DFT results

crystal	symmetry	functional	E_f [eV per atom]
Al2B3N2P3	Cm	DFT (PBEsol)	-0.5